First-principles data

Formula & Space group & Method & avg. NN distance (Ga) [Å] \\
\hline
Ga$_4$N$_2$PAs & #6 & DFT-PBEsol & 2.028 \\